CuAlGeS4 [I-4]
functional: r2SCAN
powder SHG coefficient: 21.8 pm/V
maximum second-order NLO coefficient d for co-polarized fundamental and SH waves: 29.7 pm/V
Miller's ratio: 0.162 pm/V

AgGaSe4Sn [I-4]
functional: r2SCAN
powder SHG coefficient: 48.3 pm/V
maximum second-order NLO coefficient d for co-polarized fundamental and SH waves: 66.0 pm/V
Miller's ratio: 0.163 pm/V